Simulation summary

Calculations on monoclinic B5P2AsBi2 (C2) with r2SCAN yield a lattice parameter a of 11.02 Å, a b lattice parameter of 4.949 Å, a cell parameter along the c axis of 7.787 Å, a ρ of 6.704 g/cc, a mean nearest-neighbor separation of 2.053 Å and a ∠(a, c) of the conventional cell of 134.7 degrees.

With r2SCAN, we obtain for trigonal YScAu2Ge2 (P3m1) a lattice parameter a of 4.374 Å, a cell parameter along the c axis of 7.157 Å, a ρ of 9.425 g/cc, a mean nearest-neighbor separation of 2.705 Å, a shortest Sc–X distance (X in the first shell) of 2.862 Å and a longest Sc bond length in the first coordination shell of 3.586 Å.